| compound | symmetry | system | theory | remark | result |
|---|---|---|---|---|---|
| monoclinic HfO2 | P21/c, monoclinic | complex of Sc at the Hf position and Si at the Hf position (Sc_Hf–Si_Hf), charge 0, spin 1/2, about C1 symmetry, nucleus: Sc with 6 O at 2.05 to 2.27 Å, part of the defect, 3.04 Å from the atom with the most spin | DD-PBE0 on HSE06 geometries | a lower, rearranged state exists | net spin on the atom (in its Voronoi cell) 0.002 electrons |
| (0001)-oriented beta-Si3N4 with surface concentrations of 6.0 NH2/nm2 and 6.0 NH/nm2 | - | reaction N-H* + SiH3(NsBu2) → N-SiH3* + HNsBu2 (first ligand exchange; NsBu2 = di-sec-butylamido), 1.50 nm² cell | RPBE//r2SCAN+rVV10 | not checked against measurements | adsorption energy before reaction (negative if bound) 0.67 eV; reaction energy (from the separated reactants to the separated products) -0.38 eV; reaction energy (from the separated reactants to the adsorbed products, before desorption) 0.34 eV; desorption energy of the gaseous product -0.72 eV |
| the reaction SiI3N(CH3)2* → SiI2N(CH3)2* + I* on Si-terminated Mo5Si3(110) | - | - | harmonic transition-state theory on r2SCAN+rVV10//rev-vdW-DF2 | the same calculation in rev-vdW-DF2 missed its lab check on barriers; no saddle was found on the path | log10 of the forward rate constant in s⁻¹ (200 °C) 12.4; log10 of the forward rate constant in s⁻¹ (300 °C) 12.7; log10 of the forward rate constant in s⁻¹ (400 °C) 12.9; log10 of the backward rate constant in s⁻¹ (300 °C, per site at unit coverages) -2.7; log10 of the reaction probability per collision from the gas (300 °C) 0.0 |
| α-quartz SiO2(10-10) (7.6 vicinal silanols nm⁻²) | - | band of the Si-O stretch of OH bonded to Hf and Si (2 modes per cell) at the reacting site after the step O-H* + HfCl4 → O-HfCl3* + HCl, 1.3 nm² cell | r2SCAN+rVV10 | the product may have lower forms | mean length of the stretching bonds 1.644 Å; Cartesian force constant between the bond's two atoms (along the bond) 22.9 eV/Å² |
| C1 Mo2 | Pbcn, orthorhombic | Be diffusion by exchange with a vacancy, on Mo's site, paired with a vacancy of Mo, axes a < c < b | optB86b-vdW on r2SCAN geometries | not checked against measurements; activation energies built on it missed their lab check | migration barrier (along [001]) 2.34 eV; upper bound on the migration barrier (within the (010) plane) 2.76 eV; upper bound on the migration barrier (in all three dimensions) 2.91 eV; top of the highest hop in which the guest moves (above the lowest guest-vacancy pair) 1.11 eV |
| HF-mediated splitting of the Ti–O bond in the Ti(OSiH3)2(OH)-OSiH3 cluster model of titanium silicate in aqueous media | - | 3 further explicit waters, etchant at 1 mol/L, a path on which the metal first binds the new group | LC-ωPBE-D3(BJ)/SMD//B3LYP-D4 | this method missed its lab check; includes the metal's uptake of water; the metal may hold too few waters; forms with a further bridge, which can be much lower, were left out | Gibbs energy of the reactant complex relative to the separated reactants (25 °C) 8.8 kJ/mol; Gibbs energy of the first transition state relative to the separated reactants (Ti-F forms and H transfer, 25 °C) 34.7 kJ/mol; Gibbs energy of the first intermediate relative to the separated reactants (with the bond whole and a new group other than water on the metal, 25 °C) -26.8 kJ/mol; Gibbs energy of the second transition state relative to the separated reactants (H transfer, 25 °C) 14.3 kJ/mol; Gibbs energy of the second intermediate relative to the separated reactants (with the bond whole and a new group other than water on the metal, 25 °C) -2.1 kJ/mol; Gibbs energy of the third transition state relative to the separated reactants (Ti-O breaks, 25 °C) 22.8 kJ/mol |
| otherwise H-terminated Si(001)-(2×1) | - | reaction PCl3(g) → PCl2* + Cl* (dissociative adsorption) at neighbouring atoms of two dimers in one row (bare Si and bare Si), 2.36 nm² cell | ωB97M-V//r2SCAN+rVV10 | not checked against measurements | adsorption energy before reaction (negative if bound) -1.23 eV; reaction energy (from the separated reactants to the product) -3.76 eV |
| ferromagnetic Ni(111) slab with one Sb-for-Ni substitution 2.0 Å below the surface | - | - | BEEF-vdW on rescaled rev-vdW-DF2 geometries | the same calculation in rev-vdW-DF2 missed its lab check on pure metals | substitution energy (Sb taken from gaseous SbH3 minus 3/2 H2, Ni returned to ferromagnetic solid Ni) -1.36 eV; segregation energy (from the like site 4.0 Å deep, negative if this site is favored) 0.01 eV |
| (Ba, Zr) co-substituted perovskite SrTiO3 (1 Ba on Sr sites and 1 Zr on Ti sites per 8 formula units) | - | one quasi-random cell, stress-free, space group R3, pseudocubic axes a ≤ b ≤ c, single domain at 0 K and fixed strain | DFT (LDA) | the same calculation in r2SCAN+rVV10 missed its lab check; the cell is polar, so this may be a frozen ferroelectric's response; omits the quantum motion that keeps real SrTiO3 non-polar | lowest principal static permittivity 82.3; middle principal static permittivity 114; highest principal static permittivity 114 |
| ScF3(100) at its fivefold site | - | ligand transfer F* + HCl → Cl* + HF, which hands Cl to a top Sc atom (originally bonded to 5 F), 1.62 nm² cell | ωB97M-V//r2SCAN+rVV10 | not checked against measurements | energy of the most strongly bound state found (relative to the separated reactants) -1.36 eV; reaction energy (from the most strongly bound state found to the separated products) 1.34 eV |
| HCOOH on iridium(111) with a Me-amd precoverage of 2.5 per nm² | - | 1.61 nm² cell, Me-amd: N,N'-dimethylacetamidinate | r2SCAN+rVV10//rev-vdW-DF2 | the same calculation in rev-vdW-DF2 missed its lab check on clean surfaces; the clean surface's cell may differ in width; it binds differently on the clean surface | change in adsorption energy from the clean surface (positive if weaker) 0.03 eV |
| alpha-Al2O3 | R-3c, rhombohedral | complex of Ge at the Al position and Zn at the Al position (Ge_Al–Zn_Al), charge +1, spin 1/2, about C1 symmetry, nucleus: O with 3 Al at 1.85 to 1.95 Å and 1 Zn at 1.93 Å, 2.7 Å from the atom with the most spin | hybrid DFT (HSE06) | - | isotropic ¹⁷O hyperfine coupling a -23.1 MHz; axial ¹⁷O hyperfine coupling b (A∥ = a + 2b) -26.3 MHz; quadrupole coupling eQVzz/h of ¹⁷O -3.98 MHz; field-gradient asymmetry η 0.74; net spin on the atom (in its Voronoi cell) 0.153 electrons; net s spin on the atom (in its PAW sphere) 0.004 electrons |